Simulation summary

formula  space group  system  method  remark  result  experiment
CoNbVO6  P1  -  hybrid DFT (HSE06)  -  V/N 12 Å3/atom  -
CaY2Pt3  #123  -  PET-MAD-S 1.6 (machine-learned potential)  -  maximum phonon frequency at Γ (simulation cell) 207.0 cm⁻¹  -
Sc3RuAl3Sn2  #189  -  optB88-vdW  doubtful: it includes the strain energy of another functional's geometry  E_f -0.6 eV per atom  -
Mn8SeTe7  #156  -  PET-OMat-S (machine-learned potential)  not the ground state; without LO-TO splitting  maximum zone-center phonon frequency (no LO-TO splitting) 213 cm⁻¹  -
Li2LaBiSe3S  #6  -  DFT-PBEsol  -  hole effective mass m_h* harmonically averaged over directions 0.455 m_0; G_Hill 19.87 GPa; Hill Young's modulus E_H 50.96 GPa; maximum phonon frequency at Γ (simulation cell) 252.2 cm⁻¹; mixing enthalpy with respect to P2/m Li2LaBiSe4 and P2/m Li2LaBiS4 -4.137 meV atom⁻¹; ν_VRH 0.282  -
ZrGe  Pnma  -  DFT-PBEsol  -  EPC constant λ 0.125; electron mean free path at 300 K 17.77 nm  -
HgSc2Se2Te2  #5  -1.5% biaxial strain in the (001) plane  N12  -  V/N 32 Å3/atom  -
TaPt2S3Te3  #8  -  rVV10  -  mean density of states in a window of roughly ±0.4 eV centred on E_F 0.470 states/eV per atom; G_Hill 19.65 GPa; Hill Young's modulus E_H 51.28 GPa; maximum phonon frequency at Γ (simulation cell) 357.8 cm⁻¹; ν_VRH 0.305  -
AgGaSe2  Pmn21  -  DFT-PBEsol  -  E_f -0.3 eV per atom  AgGaSe2 (I-42d): formation enthalpy = -239.4 kJ/mol (298 K, EMF)
ZrSnSe4  P2/m  -  HSE06+D3(BJ)  -  mixing enthalpy with respect to R-3m SnSe2 and R-3m ZrSe2 60.83 meV atom⁻¹  -
Ag2CdGeTe2Se2  #5  -  DFT-PBEsol  without LO-TO splitting  maximum zone-center phonon frequency (no LO-TO splitting) 248 cm⁻¹  -
Hg3ZnSTe3  #160  -  MVS  -  computed min. direct gap 1.199 eV  -
CdCo2P2  #139  -  MACE-MPA-0 (machine-learned potential)  -  lowest zone-center optical phonon frequency (negative if imaginary) 111.9 cm⁻¹  -
IrGe  P4/nmm  -  DFT (r2SCAN)  -  mean density of states in a window of roughly ±0.2 eV centred on E_F 0.674 states/eV per atom; avg. Fermi velocity v_F 4.802 10⁵ m/s; Drude plasma energy ħω_p averaged over directions 5.839 eV; ħω_p,ab 6.472 eV; intraband plasma frequency ω_p (E ∥ c) 4.302 eV; direction-averaged ρλ 8.301 10⁻¹⁶ Ω m²  -
In4PAs3  #38  -  hybrid DFT (HSE06)  -  computed energy gap 0.6 eV  -
Sr2NF  #166  on the lattice of Ba2NF  DFT (r2SCAN)  -  nearest-neighbor distance averaged over all atoms 2.769 angstrom; average of the 6 shortest interatomic distances from the Sr site 2.848 angstrom  -
Hf2CAs  #194  -  SevenNet-l3i5 (machine-learned potential)  -  G_Hill 75.27 GPa; Hill Young's modulus E_H 196.6 GPa; elastic stiffness coefficient c11 260.3 GPa; elastic stiffness coefficient c12 112.3 GPa; elastic stiffness coefficient c13 137.2 GPa; elastic stiffness coefficient c33 223.3 GPa  -
Sr5Ca3N4Se  Cm  -  WC  -  computed energy gap 0.3 eV  -
HfAg  #51  -  DFT-PBEsol  without LO-TO splitting  maximum zone-center phonon frequency (no LO-TO splitting) 161 cm⁻¹  -
SrLi2O2  #141  -  hybrid DFT (HSE06)  -  computed energy gap 4.7 eV  -
Sr2Mg4Bi3Sb  #38  -  PET-OMAD-S (machine-learned potential)  -  polycrystalline transverse sound velocity 1.245 km s⁻¹; elastic-constant Debye temperature T_D 135.1 K  -
ZnSc2HfO6  #148  -  DFT (r2SCAN)  -  hole effective mass m_h* harmonically averaged over directions 1.256 m_0  -
PdCo8  #139  -  DFT (r2SCAN)  -  cell length a 7.587 angstrom; lattice parameter c 3.549 angstrom; density 9.396 g cm⁻³; nearest-neighbor distance averaged over all atoms 2.454 angstrom; shortest center-to-vertex distance in the Pd coordination polyhedron 2.566 angstrom; longest Pd–X distance (X = first-shell neighbor) 2.567 angstrom  -
Ag2InGaSSe3  P1  -  r2SCAN+D3(BJ)-ATM+SOC  -  V/N 25 Å3/atom  -